We ran the Bethe-Salpeter equation (on r2SCAN's bands, from HSE06's gap) on Cs2RbBiCl6 (R-3, #148) (gap: HSE06) and found that its excitation energy of the lowest bright exciton (using the HSE06 band gap) is 3.56 eV. When SrV2O6 (C2/m) (gap: HSE06) is calculated with the Bethe-Salpeter equation (on r2SCAN's bands, from HSE06's gap), the excitation energy of the lowest bright exciton (using the HSE06 band gap) is 2.85 eV. We ran the Bethe-Salpeter equation (on r2SCAN's bands, from HSE06's gap) on K2TlCl3 (P4/mmm) (gap: HSE06) and found that its excitation energy of the lowest bright exciton (using the HSE06 band gap) is 4.12 eV. We ran the Bethe-Salpeter equation (on r2SCAN's bands, from HSE06's gap) on CaGeP2S6 (P21, #4) (gap: HSE06) and found that its excitation energy of the lowest bright exciton (using the HSE06 band gap) is 3.28 eV.